An ordered monolayer of the thiol C6H6S (R-SH → RS* + ½ H2, R = phenyl) on pristine (111) facet of Ag (packing density 4.63 molecules/nm², 2 per supercell) was studied in BEEF-vdW on rev-vdW-DF2 geometries (remark: not checked against measurements), where its Φ_bare equals 4.65 eV.
A Sb_Zn center in ZnO (+1 charge state, 1 × 10²⁰ defects per cm³, at 300 K within the relaxation time approximation, excluding scattering by free carriers) was studied in HSE06 (partly with r2SCAN force constants) + T-matrix and Boltzmann transport (remark: the same calculation in r2SCAN missed its lab check on dopants that give free carriers; the defect's scattering is probably a little low), where its phonon frequency at 50% cumulative lattice thermal conductivity equals 2.9 THz and its phonon mean free path ℓ at which the normalised accumulated κ is 50% equals 28 nm.
perovskite SrTiO3 with 1 Hf for Ti in 4 formula units ((110) film at +2% biaxial strain, space group P1, pseudocubic axes a ≤ b, single domain at 0 K and fixed strain) was studied in GGA-PBEsol (remark: the same calculation in r2SCAN+rVV10 missed its lab check; a very soft mode makes the permittivity uncertain normal to the film; for one orientation of the dopants; the cell is polar, so this may be a frozen ferroelectric's response; omits the quantum motion that keeps real SrTiO3 non-polar), where its avg. static dielectric constant κ equals 71.0, its total (electronic + ionic) out-of-plane dielectric constant equals 78.9, its a-axis static dielectric constant equals 94.0, its static dielectric tensor component ε_bb equals 70.2 and its zero-frequency relative permittivity for E ∥ c equals 48.8.
Within scalar-relativistic r2SCAN, a pair of neutral Mn and Y atoms in vacuum (positive sign corresponds to δ+ on Y, lowest electronic state obtained) is found to have a dipole moment at a separation of 0.25 Å of 4.40 D, a dipole moment at a separation of 0.3 Å of 2.82 D, a dipole moment at a separation of 0.35 Å of 2.85 D, a dipole moment at a separation of 0.4 Å of 2.47 D, a dipole moment at a separation of 0.45 Å of 1.55 D and a dipole moment at a separation of 0.5 Å of -1.07 D.
the Cu(001)–Ir(001) junction of two fcc metals (listed from the bottom up, coherent, strained by up to 3.8%, close-packed rows parallel) was studied in r2SCAN meta-GGA (remark: an idealized interface), where its Bader charge per area on the lower Cu (positive = electron loss) equals 2.2 e/nm² and its net charge per unit area of the top Ir from Bader analysis equals -2.2 e/nm².
A Ti_Zr center in monoclinic ZrO2 (charge +1, spin 1/2, about C1 symmetry, nucleus: O with 3 Zr at 2.16 to 2.24 Å and 1 Ti at 2.29 Å, 2.85 Å from the atom with the most spin) was studied in HSE06 hybrid DFT (remark: a lower, rearranged state exists), where its p contribution to the site's PAW-sphere spin magnetisation equals 0.016 electrons.
cyclo[C(CH2CH3)(SiH3)CHCHCHCH]* decomposition to (EtCp)* and SiH3* over Ni-terminated δ-Ni2Si(100) (indexed with b < a < c) was studied in r2SCAN+rVV10//rev-vdW-DF2 (remark: not checked against measurements), where its ΔE_rxn (species adsorbed separately) equals -0.77 eV.
antipolar orthorhombic (Pbca) ZrO2 with Y on 6.25% of the cation sites and Ta on 6.25% of the cation sites (clamped to the polar phase's (001) plane at 0% biaxial strain, in its own lowest orientation, one quasi-random Zr28Y2Ta2O64 cell) was studied in DFT-LDA (remark: not checked against measurements), where its shortest axis of the pseudocubic unit cell equals 4.998 Å, its pseudocubic lattice parameter b_pc, with a_pc ≤ b_pc ≤ c_pc equals 5.024 Å and its length of the longest pseudocubic cell edge equals 5.216 Å.
Within ωB97M-V with measured sublimation enthalpies and rev-vdW-DF2's formation energy of the solid, the reaction W((CH3)3CN)2(N(CH3)2)2(g) + 5 SiH2Cl2(g) → WSi2(s) + 2 CH3C(CH2)CH3(g) + 2 CH3NCH2(g) + 3 SiCl2(g) + 2 H2(g) + 4 HCl(g) + 2 NH3(g) (remark: this method missed its lab check) is found to have a Δ_rH(298 K) of 7.96 eV.
Within r2SCAN ΔSCF on r2SCAN+rVV10 geometries, a C atom (bonded to H, N and C, and to N of the surface; one of 2 alike) of intact adsorbed pyridine on clean β-Si3N4(0001) surface (adsorption density 0.67 nm⁻²) (remark: not checked against measurements; the surface is metastable, as it has a lower form) is found to have a core-level C 1s binding-energy shift (relative to C bonded to H, N and C in gaseous pyridine) of 0.37 eV, an initial-state part of the C 1s shift (relative to C bonded to H, N and C in gaseous pyridine) of 1.80 eV and a final-state (screening) part of the C 1s shift (relative to C bonded to H, N and C in gaseous pyridine) of -1.43 eV.
a pair of neutral F and Re atoms in vacuum (lowest-energy state found, with respect to the isolated atoms) was studied in scalar-relativistic Hartree-Fock (remark: not checked against measurements; lacks spin-orbit coupling, which matters here), where its interaction energy at a separation of 0.8 Å equals 169.0 eV, its interaction energy at a separation of 0.9 Å equals 99.46 eV, its interaction energy at a separation of 1 Å equals 59.74 eV, its interaction energy at a separation of 1.1 Å equals 36.00 eV, its interaction energy at a separation of 1.2 Å equals 21.49 eV and its interaction energy at a separation of 1.3 Å equals 12.54 eV.
the aqueous half-reaction [SeO4]²⁻ + 2 H⁺ + 2 e⁻ ⇌ [SeO3]²⁻ + H2O was studied in ωB97M-V/SMD//B3LYP-D4 with no outer waters (remark: this method missed its lab check; the method's mean absolute error on like measurements is 0.49 V), where its standard reduction potential vs. SHE equals 0.61 V.
Within r2SCAN meta-GGA, a Zn atom (bonded to 4 O; 2.90 Å from the defect) at interstitial H (charge +1; as a hydroxyl; nearest metals Zn at 2.3 Å, Zn at 2.4 Å, Zn at 2.8 Å, In at 2.9 Å and Zn at 2.9 Å) in amorphous In-Ga-Zn oxide (In:Ga:Zn = 4:2:3) (remark: such values missed their lab check; a learned potential made the glass) is found to have a ⁶⁷Zn NMR quadrupolar coupling parameter C_Q of -10.9 MHz and a η (EFG) of 0.78.
Within ωB97M-V//ωB97X-D3(BJ), electron attachment to an isolated Co(OAc)2 molecule with dissociation into neutral Co(OAc) and the OAc⁻ anion (remark: not checked against measurements) is found to have a thermochemical threshold E_th(0 K) of 1.65 eV.
Within r2SCAN+rVV10, brookite TiO2 with 2 Mg for Ti and 2 O vacancies in 8 formula units (stress-free P21 structure, lowest-energy arrangement identified) (remark: not checked against measurements; the brookite cell is partly reconstructed; the brookite cell's phonons weren't tested) is found to have a mean titanium–ligand distance of 1.913 Å, an effective number of neighbours coordinating titanium of 5.1, a mean magnesium–ligand distance of 2.011 Å and an effective number of neighbours coordinating magnesium of 4.6.
An O atom (in CO; bonded to C) of reacted Mo(CO)6 (split into C5MoO5 (on Al and Ni) and CO (on Ni)) on bare NiAl(110) (coverage 1.08 per nm²) was studied in r2SCAN+rVV10 (remark: other products may be lower), where its oxygen–carbon bond length equals 1.15 Å and its height h above the top non-H atom of the adsorbate-free slab equals 2.9 Å.
Within a mean-field microkinetic model on rev-vdW-DF2 (worse than guessing on published processes), RuSi thermal ALD (RuF5/purge/SiCl4/purge/H2/purge) on RuSi(110) (CsCl-type, Ru/Si-terminated) (doses: 10 Pa for 2 s then 100 Pa for 10 s then 100 Pa for 10 s, with 5 s purges) (remark: this model missed its lab check; saturation is unsure, as dense layers rebuild the surface; by-products leave only because the model's crowding weakens their binding; self-limited growth, off the film's composition) is found to have a net Ru atom uptake per ALD cycle at 200 °C of 1.4 atoms/nm², a net Si atom uptake per ALD cycle at 200 °C of 0.00 atoms/nm², a net Ru atom uptake per ALD cycle at 300 °C of 2.6 atoms/nm², a net Si atom uptake per ALD cycle at 300 °C of 0.00 atoms/nm², a net Ru atom uptake per ALD cycle at 400 °C of 3.3 atoms/nm² and a net Si atom uptake per ALD cycle at 400 °C of 0.00 atoms/nm².
A nearest-neighbor V_As–H_i pair in GaAs (charge +1, spin 1/2, about Cs symmetry, nucleus: As with 4 Ga at 2.45 Å, 6.22 Å from the atom with the most spin) was studied in HSE06 hybrid DFT (remark: this charge is never the stable one; the isotropic part lacks core polarization; in a test radical the isotropic part was over 25% off the all-electron value), where its principal HFCC A(⁷⁵As), smallest in magnitude equals 47.4 MHz, its ⁷⁵As hyperfine principal component A_2 (ordered by magnitude) equals 48.7 MHz and its ⁷⁵As hyperfine principal component A_zz (largest in magnitude) equals 64.2 MHz.
The etch step (*O)2SiCl2 + HF(g) → (*O)SiCl2F + *OH (HF breaking the Si-O back bond; once the site has reacted with 1 HCl) on amorphous SiO2 with 4.1 OH per nm² (at the Si that starts bonded to O at 1.60, O at 1.61, Cl at 2.02 and Cl at 2.04 Å, whose 1.61 Å bond breaks, 1.45 nm² cell) was studied in HSE06-D3(BJ)//r2SCAN+rVV10 with a ωB97M-V cluster correction (remark: r2SCAN+rVV10 missed its lab check on barriers; one patch of a glass that a learned potential made; one site of one small amorphous model; the surface is metastable, as it has a lower form), where its E_a (from the adsorbed state) equals 1.53 eV, its TS energy relative to isolated reactants equals 0.90 eV and its ΔE‡_rev equals 1.54 eV.
One Xe atom in amorphous SiOC (9 at.% C, no H, modeled as Si42C10O64) (guest in the most stable position of one cell, its centre 3.45 Å from the nearest atom of the empty glass, nearest guest–host pair Xe–O at 3.46 Å) was studied in r2SCAN+rVV10 (remark: not checked against measurements; the glass is a bond-switching model), where its incorporation energy relative to the isolated gas species (negative if bound) equals -0.42 eV and its ZPE correction to E_sol equals 0.01 eV.
Within LAK on r2SCAN geometries, 3C-SiC (F-43m) with P on 3.7% of the C sites (1.8×10²¹ cm⁻³) (periodic array of neutral dopants, at the undoped r2SCAN lattice, no spin-orbit coupling) (remark: the same calculation in HSE06 missed its lab check) is found to have a computed energy gap change of the dopant-free host with an equal number of excess electrons in a homogeneous neutralizing background of -0.060 eV, an electron optical effective mass (undoped host, same electron concentration, jellium background) of 0.385 m0 and an unscreened ω_p of the jellium-compensated pristine host at equal electron concentration of 2.53 eV.
Within LAK on r2SCAN geometries, an In atom (bonded to 5 O at 2.09 to 2.25 Å) in amorphous phase of In-Ga-Zn-O with 10:1:1 cation stoichiometry (sample 4, generated by quenching, no defect introduced) (remark: such values missed their lab check, which had only other elements; a learned potential made the glass) is found to have a ¹¹⁵In C_Q of 341 MHz.
the gas-phase dissociative electron attachment e⁻ + Sb(NMe2) → Sb + NMe2⁻ was studied in CCSD(T)//ωB97X-D3(BJ) (remark: not checked against measurements; a ground state's spin is unsure), where its thermochemical threshold E_th(0 K) equals 1.29 eV.
the aqueous-phase deprotonation step [CrCl3(H2O)3] → [CrCl3(OH)(H2O)2]⁻ + H⁺ was studied in r2SCAN-D4/SMD//B3LYP-D4 with 12 explicit outer waters (remark: the same calculation in ωB97M-V/SMD missed its lab check; the method's mean absolute error on like measurements is 2.6 log units), where its −log₁₀ K_a (T = 25 °C) equals 6.4.